Simulation summary

Compound, Case, Method, net spin population on the first reactant fragment
entrance-channel complex of the gas-phase Ti(CH3)Cl3 + Cl → Ti(CH2)Cl3 + HCl abstraction, total electron spin 1/2, ωB97X-D3(BJ), 0.51